Ag2Au8NbTa (space group P4/mmm), 2:2 superlattice | PBEsol | D(E) averaged from about 0.4 eV below to about 0.4 eV above EF 0.460 states/eV per atom
AsBaCo2Ga (space group Cmme), 2:2 superlattice | PBEsol (remark: doubtful: the average over energy may be far from the value at the Fermi level itself, and can even change the other way) | D(E) averaged from about 0.4 eV below to about 0.4 eV above EF 0.733 states/eV per atom
GaSn2Y2 (space group Immm) | MS0 | D(E) averaged from about 0.4 eV below to about 0.4 eV above EF 0.492 states/eV per atom
CoGa3Mg2Rh (space group Cm), 1:1 superlattice | r2SCAN | D(E) averaged from about 0.4 eV below to about 0.4 eV above EF 0.445 states/eV per atom
MoWBC2 (space group Imm2), 3 + 3 superlattice | PBEsol | D(E) averaged from about 0.4 eV below to about 0.4 eV above EF 0.434 states/eV per atom
Ga2HgNi2Zn (space group Pmmm), 1:1 superlattice | PBEsol (remark: doubtful: the average over energy may be far from the value at the Fermi level itself, and can even change the other way) | D(E) averaged from about 0.4 eV below to about 0.4 eV above EF 0.409 states/eV per atom
AuCuIn2Pt4 (space group P4/mmm), 1:1 superlattice | TPSS | D(E) averaged from about 0.4 eV below to about 0.4 eV above EF 0.276 states/eV per atom
Ge2Y (space group I4_1/amd) | mBEEF | D(E) averaged from about 0.4 eV below to about 0.4 eV above EF 0.347 states/eV per atom
Zr2TeSe (space group P21/c), 2 + 2 superlattice | PBEsol | D(E) averaged from about 0.4 eV below to about 0.4 eV above EF 0.447 states/eV per atom
Ba4GeP (space group P4/mmm) | HSE06 | D(E) averaged from about 0.4 eV below to about 0.4 eV above EF 0.458 states/eV per atom | G_VRH 12.74 GPa | E_VRH 33.03 GPa | elastic stiffness constant C11 43.96 GPa | elastic stiffness constant C12 25.98 GPa | elastic stiffness constant C13 10.89 GPa
B4CrMn (space group P6/mmm), 2:2 superlattice | BEEF-vdW | D(E) averaged from about 0.4 eV below to about 0.4 eV above EF 0.530 states/eV per atom | spin polarization around the Fermi energy 27.68 % | maximum spin magnetic moment on a single atom 1.839 μB
Cr3Si-type PtTi3 | WC | D(E) averaged from about 0.4 eV below to about 0.4 eV above EF 1.256 states/eV per atom